We ran HSE06 + spin-orbit coupling on p-type conduction in YSiTe3 [P-31m] and found that its Seebeck coefficient at 600 K (doping 1e+18 per cm³) is 598 μV/K, its Seebeck coefficient at 600 K (doping 1e+19 per cm³) is 401 μV/K, its Seebeck coefficient at 600 K (doping 1e+20 per cm³) is 214 μV/K and its Seebeck coefficient at 600 K (doping 1e+21 per cm³) is 80 μV/K.